Ga2InN4Y (I-4, no. 82), biaxial ε_∥ = -2.4%, (001) plane
functional: r²SCAN
lattice constant a: 4.773 Å
lattice constant c: 9.610 Å
density: 6.055 g/cm³
mean distance to the nearest neighbour: 2.019 Å
shortest distance from In to its first shell of neighbours: 2.167 Å
longest distance from In to its first shell of neighbours: 2.167 Å